the reaction SiH4* → SiH3* + H* on Mo(110) precovered with 10.7 F per nm², 1.12 nm² cell
functional: RPBE//rev-vdW-DF2
remark: the layer rearranges into a higher form than its reference, and a lower one may exist; an adsorbed state may be short-lived; it may split as it lands; the layer has a lower arrangement that the search missed; the top lies below the separated reactants or products
activation energy (Ea) relative to the adsorbed reactant state: -0.07 eV

elementary step POF3* + * → PF3* + O* on Ru(0001)
functional: optB88-vdW//rev-vdW-DF2
remark: the same calculation in rev-vdW-DF2 missed its lab check
activation energy (Ea) relative to the adsorbed reactant state: 0.00 eV
ETS relative to the gas-phase reactant: -0.95 eV